Simulation summary

Crystal & System & Theory & Remark & Reaction energy (from the separated reactants to the adsorbed products) [eV] & Reaction energy (from the separated reactants to the separated products) [eV] & Desorption energy of the gaseous product [eV] \\
\hline
amorphous Si3N4 with 4.3 NH2 and 4.3 NH per nm² & reaction N-H* + Ru(acac)2(CO)2 → N-Ru(acac)(CO)2* + Hacac (Ru(acac)2(CO)2 = bis(acetylacetonato)dicarbonylruthenium), 2.33 nm² cell & ωB97M-V//r²SCAN+rVV10 & not checked against measurements; its edge-sharing tetrahedra may be unusually reactive; one patch of a glass that a learned potential made; the slab has a lower form & -0.06 & 1.21 & 1.27 \\